Calculated properties

| Compound | Symmetry | Method | Nearest-neighbor distance averaged over Zn atoms [angstrom] | Nearest-neighbor distance averaged over Cd atoms [angstrom] |
|---|---|---|---|---|
| Ba4Zn3CdO4Se4 | Pm | PBE | 1.931 | 2.314 |